Computed values

When the reaction Ti(CH3CH(CH3)O)2* → TiO(CH3CH(CH3)O)* + CH3CHCH3* on N/Ti-terminated TiN(100) is calculated with optB88-vdW//rev-vdW-DF2 (remark: the same calculation in rev-vdW-DF2 missed its lab check; the barrier may be too low, as DFT didn't follow the whole path), the activation barrier from the adsorbed reactant is 1.24 eV.
We ran PBEsol ΔSCF on r2SCAN+rVV10 geometries on an O atom (bonded to S) of intact adsorbed MeSO3H on bare Co(0001) (coverage 1.19 per nm²) (remark: its lab check passed, but had no case like this; at best metastable, as a reacted form is lower) and found that its core-level O 1s binding energy (from the Fermi level, calibrated to one measured line) is 532.20 eV.